crystal & space group & method & remark & ΔE relative to Cmce (form 1) [meV/atom] \\
\hline
OSn & Fm-3m, No. 225 & MACE-MPA-0 (machine-learned potential) & doubtful: it includes the strain energy of another functional's geometry & 370.6 \\